We ran DFT (r2SCAN) on an O atom (bonded to 1 Ga and 2 Zn; 3.37 Å from the defect) at interstitial H (charge -1; as H on metal; nearest metals Zn at 1.6 Å, Zn at 1.9 Å, Ga at 2.5 Å, Zn at 2.6 Å and Ga at 3.0 Å) in amorphous In-Ga-Zn oxide (In:Ga:Zn = 1:1:2) (remark: such values missed their lab check; a learned potential made the glass; usually not the lowest form at this charge) and found that its ¹⁷O C_Q is 5.18 MHz and its quadrupole asymmetry parameter η is 0.17. When an O atom (bonded to 2 In and 2 Ga at 1.88 to 2.27 Å) in amorphous indium gallium oxide with an atomic In:Ga ratio of 1:2 (non-defective cell, melt-quench realization 4) is calculated with DFT (r2SCAN) (remark: such values missed their lab check; a learned potential made the glass), the ¹⁷O C_Q is 1.75 MHz and the quadrupole asymmetry parameter η is 0.26. When GaP (space group F-43m) doped with 7.7×10²⁰ cm⁻³ C occupying 3.12% of the P sublattice (periodically doped with neutral impurities, r2SCAN cell parameters from before doping, excluding SOC) is calculated with TASK on r2SCAN geometries (remark: not checked against measurements), the ratio of doped to pristine band group velocity at the Fermi level, with supercell folding corrected for is 0.98, the fraction of spectral weight remaining in the unfolded band at the Fermi surface (FS) is 98 %, the C contribution to the band at the Fermi level is 2.2 % and the projected weight of the undoped band on the atom to be replaced, at the Fermi surface is 2.3 %. When the Al(CH3)–Br bond-breaking step Al(CH3)Br* → Al(CH3)* + Br* on Al-terminated D023-ZrAl3(110) is calculated with RPBE//rev-vdW-DF2, the barrier height from the adsorbed reactant to the transition state is 0.06 eV. When the reaction Mg(CH3CN)* + 2 F* → Mg vacancy + MgF2(CH3CN)(g) at a top Mg atom (originally bonded to 5 F) on MgF2 surface with (110) orientation (1.58 nm² supercell) is calculated with ωB97M-V//r2SCAN+rVV10 (remark: not checked against measurements), the energy to desorb the etch product is 6.14 eV. We ran HSE06 on r2SCAN geometries on a Zn atom (bonded to 4 O; 3.15 Å from the defect) at an O vacancy holding one H (charge -1; as H on metal; the missing O was bonded to 1 In, 2 Ga and 1 Zn; nearest metals Ga at 1.8 Å, Ga at 2.2 Å, In at 2.5 Å, Ga at 3.0 Å and Zn at 3.2 Å) in amorphous In-Ga-Zn-O (In:Ga:Zn = 3:2:1) (remark: such values missed their lab check; a learned potential made the glass; it may ionize in a larger cell; metals trap two of the electrons, and in HSE06 such forms are almost never as stable as charge +1; includes a lasting rearrangement of the glass) and found that its ⁶⁷Zn quadrupole coupling constant (C_Q) is 36.2 MHz. We ran RPBE on r2SCAN geometries on Ge migration by the vacancy mechanism in Ru2Al3 [I4/mmm] (starting from Ge on Ru's site and a vacancy of Ru, whose lowest pair has Ge moved to Al's site) (remark: not checked against measurements; the host rearranges differently round the pair and the lone vacancy) and found that its solute–vacancy binding energy (positive = attractive) is 0.65 eV. When the reaction H(g) + Cl* → HCl(g) (abstraction by a radical) at a surface Si atom on otherwise H-covered 3C-SiC(001)-2×1 (co-adsorbed H on an adjacent Si, slab supercell with 1.52 nm² surface area per side) is calculated with transition-state theory on HSE06-D3(BJ)//r2SCAN+rVV10 (remark: r2SCAN+rVV10 missed its lab check on barriers), the log10 r (r in s⁻¹ per free site), from the gas phase at 1 Torr and 1100 °C is 3.9, the log10 r (r in s⁻¹ per free site), from the gas phase at 1 Torr and 1350 °C is 4.2 and the log10 r (r in s⁻¹ per free site), from the gas phase at 1 Torr and 1600 °C is 4.4. When the reaction MoO2Cl2(g) + 9 SiH2I2(g) → MoSi2(s) + 2 SiI3OH(g) + 4 SiHI3(g) + SiCl2(g) + 6 H2(g) is calculated with ωB97M-V with measured sublimation enthalpies and rev-vdW-DF2's formation energy of the solid (remark: this method missed its lab check), the heat of reaction at 298 K (ΔH) is -4.76 eV. We ran DFT (r2SCAN) on a defect pair of Ge at the Zr position and Ta at the Zr position (Ge_Zr–Ta_Zr) in monoclinic zirconium dioxide [P21/c] (charge state -1) and found that its Bader partial charge q on one oxygen atom lying 3.3 Å from the defect center is -1.31 e, its Bader partial charge q on one oxygen atom lying 3.4 Å from the defect center is -1.31 e, its Bader partial charge q on one oxygen atom lying 3.6 Å from the defect center is -1.29 e, its average Bader charge of 2 O atoms 3.7 Å from the defect center is -1.29 e, its Bader partial charge q on one zirconium atom lying 4.1 Å from the defect center is 2.67 e and its Bader partial charge q on one oxygen atom lying 4.4 Å from the defect center is -1.30 e. When a defect pair of Si at the Ge position and a missing Ge atom (Si_Ge–v_Ge) in rutile germania [P42/mnm] (charge -3, spin 1/2, about C1 symmetry, nucleus: Ge with 6 O at 1.85 to 1.96 Å, 3.66 Å from the atom with the most spin) is calculated with DD-PBE0 on HSE06 geometries, the germanium-73 quadrupole coupling constant (QCC) is -25.5 MHz and the Voronoi spin population of the atom is -0.001 electrons. We ran r2SCAN+rVV10 on one Ta atom on free-standing pristine monolayer 1H-MoS2, at 2% biaxial tension (where it lands) (remark: this method missed its lab check) and found that its normal distance to the central plane of the 2D layer is 2.22 angstrom. We ran r2SCAN+rVV10 on B3-type Zn0.67Mg0.33O:La with cation-site occupancies of 12.5% La and 6.25% compensating vacancies (relaxed lattice parameters and positions (zero stress), one Zn23Mg16La6O48 SQS, no configurational averaging) (remark: the same calculation in HSE06 missed its lab check) and found that its calculated E_gap (counting any defect levels) is 2.39 eV. We ran r2SCAN+rVV10 on hydroxylated, reconstructed tetragonal SrTiO3(001) with a SrO termination, twofold Sr-bridging OH and lattice OH, following replacement of 5.0 OH per nm² by Cl (1.21 nm² supercell) (remark: a rebuilt layer, which a real surface needn't reach; from a provisional projection) and found that its mean ICOHP in the starting surface of the strontium–oxygen back bonds that remain intact, surface Sr subsequently bonded to 2 added Cl is -0.69 eV and its final-state average ICOHP of the unbroken back bonds to O of surface Sr atoms having 2 added Cl neighbours is -0.66 eV. We ran DFT (r2SCAN) on a defect pair of Se at the As position and a missing As atom (Se_As–v_As) in zinc-blende gallium(III) arsenide (overall spin moment 1 μB when the defect charge is +1, 0 μB when it is 0) (remark: one charge is never the lowest (negative U); one vibration describes it poorly; from an extrapolated curve; such values missed their lab check) and found that its S (q = +1, from the q = 0 geometry) is 45. When the reaction WOF4(g) + SiH(CH3)3(g) → W(s) + SiF4(g) + CO(g) + H2(g) + 2 CH4(g) is calculated with ωB97M(2) with measured sublimation enthalpies (remark: the same calculation in ωB97M-V missed its lab check), the heat of reaction at 298 K (ΔH) is -1.79 eV. When an O atom (bonded to 3 Ga; 3.04 Å from the defect) at interstitial H (charge -1; as H on metal; nearest metals Ga at 1.5 Å, Ga at 2.4 Å, Ga at 3.1 Å, Ga at 3.2 Å and Ga at 3.3 Å) in amorphous Ga2O3 is calculated with DFT (r2SCAN) (remark: not checked against measurements; a learned potential made the glass; usually not the lowest form at this charge; without the cell's charged background, about 0.2 eV higher per unit of positive charge; with the core hole its sign may differ), the initial-state ΔBE(O 1s) vs. the O mean in the defect-free film is 0.04 eV and the O 1s binding energy shift in the initial-state approximation, relative to the same atom without the defect is -0.20 eV. We ran ωB97M-V//ωB97X-D3(BJ) on gaseous Mg(hfac) (name: (hexafluoroacetylacetonato)magnesium) (remark: not checked against measurements; a ground state's spin is unsure) and found that its adiabatic electron affinity EA_ad is 1.76 eV. When an O vacancy with added H and OH near the interface of SiO2 on Si(001) (model 3) (Si side of interface 1, d = 0.3 Å) is calculated with hybrid DFT (HSE06) (remark: one site in one model), the net magnetic moment (spin only) in charge state 0 is 0.00 Bohr magnetons. When SiHBr3* dissociation to SiBr3* and H* on C54-phase TiSi2(131) with mixed Si/Ti termination (indexed with a < b < c) is calculated with optB88-vdW//rev-vdW-DF2 (remark: the same calculation in rev-vdW-DF2 missed its lab check; it probably has a faster way to split), the barrier height from the adsorbed reactant to the transition state is 0.06 eV and the E_TS relative to the gas-phase reactant is -1.23 eV. We ran ωB97M-V/SMD//B3LYP-D4 with 12 explicit outer waters on the dication [Cu(C6H15NO3)(H2O)]²⁺ in water (trigonal bipyramidal, doublet, ligand bound by 3 alcohol OH and 1 amine N, protonated at coordinated alcohol O ×3; ligand, in any protonation state: triethanolamine) and found that its total IAO charge on the outer water molecules is 0.38 e. We ran hybrid DFT (HSE06) on Au on Mg's site in MgO [Fm-3m] (net spin 0 μB at charge +3 and 1 μB at charge +2) (remark: such barriers missed their lab check, and real ones can be far lower) and found that its classical activation energy for hole capture at charge +2, from the CC diagram is 0.10 eV and its E_b (Marcus), hole capture, q = +2 is 0.10 eV. When RuAl thermal ALD on Al/Ru-terminated RuAl(110) using RuH2(PF3)4 followed by Al(CH3CH(CH2)CH3)3 (doses: 10 Pa for 2 s then 100 Pa for 10 s, with 5 s purges) is calculated with a mean-field microkinetic model on optB88-vdW//rev-vdW-DF2 (worse than guessing on published processes) (remark: this model missed its lab check; growth from the precursor alone may be false; unlimited, CVD-like growth from an endless supply of gas, off the film's composition, with solid AlF3 favoured; the precursor alone deposits more if its residues can form a compound), the net growth per cycle (GPC) of Al at 200 °C is 0.00 atoms/nm², the net growth per cycle (GPC) of Ru at 200 °C is 0.39 atoms/nm², the net growth per cycle (GPC) of Al at 300 °C is 0.00 atoms/nm² and the net growth per cycle (GPC) of Ru at 300 °C is 0.34 atoms/nm². When anatase TiO2 (I41/amd) doped with Cl on 3.12% of the O sites (1.8×10²¹ cm⁻³) (neutral dopants in periodic images, cell of undoped host at r2SCAN, C_s, no SOC) is calculated with LAK on r2SCAN geometries (remark: not checked against measurements), the doping-induced valence band edge shift (aligned at the host cores) is -0.104 eV, the unfolded weight at the valence band edge E_v is 80 %, the Cl share of the VB edge is 1.5 %, the energy shift of the bottom of the conduction band on doping, with the cores of the host atoms lined up is 0.093 eV, the remaining spectral weight at the bottom of the conduction band is 88 % and the atom-projected weight of Cl at the conduction band edge E_C is 0.1 %. When an ordered monolayer of the thiol C7H8S (R-SH → RS* + ½ H2, R = benzyl) on bare Cu(100) surface (coverage 4.51 molecules nm⁻², 2 per surface cell) is calculated with rev-vdW-DF2 (remark: not checked against measurements; without the metal adatoms that real thiolates bind), the average reaction energy per adsorbate (uncoated surface and gas as reference, negative = favourable) is -1.80 eV and the SAM formation energy per area vs the unfunctionalized surface and gas-phase precursor (favorable when negative) is -8.1 eV/nm². We ran RPBE at r2SCAN's lattice on Si at the In position (Si_In) in ZB indium(III) phosphide (charge +1, Td symmetry, local vibrational mode: the highest of 2 found about its light atoms, 3-fold degenerate) (remark: further local modes may be missing) and found that its harmonic vibrational frequency (64-site supercell, single k-point) is 416 1/cm. We ran harmonic transition-state theory on rev-vdW-DF2 on SiH3N(C(CH3)(NCH(CH3)2))(CH(CH3)2)* → iPr-amd* + SiH3* on the Ni/Si-terminated NiSi(111) surface (iPr-amd: N,N'-diisopropylacetamidinate) (remark: this method missed its lab check on barriers; a lower, chelated state may have been missed) and found that its log10 of the forward rate constant in s⁻¹ at 200 °C is 5.2, its log10 of the forward rate constant in s⁻¹ at 300 °C is 6.5 and its log10 of the forward rate constant in s⁻¹ at 400 °C is 7.4. We ran HISS on Be on Ga's site next to Mg on Ga's site in wurtzite GaN [P63mc] (net spin 0 μB at charge 0 and 1 μB at charge -1) (remark: one charge is never the lowest (negative U); the spin is unsure) and found that its generalised configuration coordinate offset ΔQ between the 0 and -1 charge states is 5.53 amu^½ Å and its maximum ionic displacement between the 0 and -1 charge states is 0.80 angstrom. We ran transition-state theory on RPBE with rev-vdW-DF2's prefactor on a single In adatom on clean tetragonal W2N(001) (β-Mo2N structure) (remark: the same calculation in r2SCAN+rVV10 missed its lab check on barriers; the surface is metastable, as it has a lower form) and found that its single-path hopping rate in the most favorable direction at 25 °C is 850 s⁻¹, its single-path hopping rate in the most favorable direction at 100 °C is 73000 s⁻¹, its single-path hopping rate in the most favorable direction at 250 °C is 1.2e+07 s⁻¹ and its single-path hopping rate in the most favorable direction at 400 °C is 2e+08 s⁻¹. When ZnTe [F-43m] (in shear on (111) along [1-10], other stresses relaxed) is calculated with DFT (r2SCAN), the true shear stress τ at γ = 1.4% is 0.28 GPa, the true shear stress τ at γ = 3.5% is 0.69 GPa, the true shear stress τ at γ = 7% is 1.35 GPa, the true shear stress τ at γ = 10.5% is 1.95 GPa, the true shear stress τ at γ = 14% is 2.48 GPa and the true shear stress τ at γ = 17.5% is 2.94 GPa. When a (100)-oriented tetragonal ZrO2 film (P42/nmc) sandwiched between short-circuited tantalum-terminated TaN(111) electrodes (film of 8 cation layers held to the polar phase's cell, pseudocubic indexing, 4-fold axis in-plane and aligned with the polar phase's long axis, rock-salt (B1) TaN in-plane strained to the film, abrupt, single domain) is calculated with r2SCAN+rVV10 (remark: the same calculation in HSE06 missed its lab check; an electrode reconstructed), the electron injection barrier (average of top and bottom contacts) is 0.52 eV and the E_F − E_VBM (mean of both interfaces) is 4.12 eV. When bare Mo(100) following bromine adsorption, 1.3 × 10¹⁴ cm⁻² Br added (0.79 nm² supercell) is calculated with r2SCAN+rVV10 (remark: a rebuilt layer, which a real surface needn't reach; r2SCAN+rVV10's magnetism here may be an artefact), the mean net atomic charge (Bader) before modification, surface Mo that gains 1 added Br neighbours is -0.10 e, the average Bader charge on surface Mo atoms with 1 added Br, after surface modification is 0.04 e, the average initial length of the Mo–Mo back bonds left unbroken by the modification, for surface Mo atoms that bond to 1 added Br is 2.713 angstrom and the post-modification average Mo–Mo back-bond distance (unbroken bonds) at surface Mo sites with 1 added Br is 2.827 angstrom.